{"formula": "Ca3CoO", "sg": "Pm-3m", "case": "spins parallel", "xc": "LDA", "largest on-site spin moment [μ_B]": 1.128}